hybrid DFT (HSE06) predicts that Sc₃Co₂Si₄ (010) in C2/m, no. 12 (thickness t = 5.8 Å) (remark: doubtful: it includes the strain energy of another functional's geometry) has a surface energy of 2.02 J/m². DFT-PBEsol gives HfZr₄C₅ (110) in I4/mmm, no. 139 (thickness t = 7.0 Å) a surface energy of 1.88 J/m². DFT (LDA) gives Mg₅In₄Al (110) in P4/mmm, no. 123 (thickness t = 9.0 Å) (remark: doubtful: it includes the strain energy of another functional's geometry) a surface energy of 0.71 J/m². DFT-PBEsol gives the (001) surface of Fe3Pt2Pd in P2/m (19.6 Å film) a surface energy of 2.04 J/m². hybrid DFT (HSE06) gives NiCu₅ (101̄0) in P3̄m1, no. 164 (thickness t = 4.3 Å) (remark: doubtful: it includes the strain energy of another functional's geometry) a surface energy of 1.52 J/m². DFT (LDA) predicts that NiAuSn₂ (100) in Pmmn, no. 59 (thickness t = 7.7 Å) (remark: doubtful: it includes the strain energy of another functional's geometry) has a surface energy of 0.88 J/m². PET-MAD-S 1.6 (machine-learned potential) predicts that the (100) surface of CuHgSI in Pna21 (10.6 Å film) has a surface energy of 0.18 J/m². optB88-vdW gives LaIrSb (101̄0) in P6̄2m, no. 189 (thickness t = 12.9 Å) (remark: doubtful: it includes the strain energy of another functional's geometry) a surface energy of 1.12 J/m².